With HSE06 on r²SCAN+rVV10 geometries, we obtain for a vacuum-separated Hf0.5Zr0.5O2 (001) slab containing 6 cation layers and constructed from the monoclinic structure (space group P21/c) (alternating Hf and Zr planes, 1 O replaced by NH per 27 Å² cell on each surface) (remark: not checked against measurements) a surface energy (mean of both faces, relative to the crystal and free NH3 and H2O at 0 K) of 2.2 J/m², an energy relative to the bulk monoclinic (P21/c) phase and free NH3 and H2O at 0 K of 601.7 meV per cation, an energy of the crystal that it was cut from relative to the bulk monoclinic (P21/c) phase of 0.1 meV per cation and an energy change from the bare film (per O replaced by NH, taking up NH3 and giving off H2O, negative if favorable) of 1.051 eV.
With PBEsol on r²SCAN+rVV10 geometries, we obtain for a freestanding (201)-oriented antipolar Pbca HfO2 thin film with a thickness of 7 cation layers (indices based on a 10.0 × 5.2 × 5.0 Å unit cell, bare surfaces) (remark: not checked against measurements) a surface energy (mean of both faces) of 1.6 J/m², an energy relative to the bulk monoclinic (P21/c) phase of 568.7 meV per cation, an energy of the crystal that it was cut from relative to the bulk monoclinic (P21/c) phase of 42.3 meV per cation and a magnitude of the difference between its faces' vacuum levels of 0.01 eV.
With PBEsol on r²SCAN+rVV10 geometries, we obtain for a freestanding (101)-oriented ZrO2 thin film 8 cation layers thick, cut from the ferroelectric orthorhombic Pca2_1 phase (c as the polar axis, biaxial strain of +1.5%, OH⁻/H⁺ adsorbed on the positive/negative polar surfaces, 1 each per 38 Å²) (remark: not checked against measurements) a surface energy (mean of both faces, relative to the equally strained crystal and free H2O at 0 K) of 1.1 J/m², an energy relative to the bulk monoclinic (P21/c) phase without strain and free H2O at 0 K of 410.0 meV per cation, an energy of the equally strained crystal that it was cut from relative to the bulk monoclinic (P21/c) phase without strain of 73.5 meV per cation and an energy change from the bare film (per pair of charges put on the faces, taking up H2O, negative if favorable) of -2.799 eV.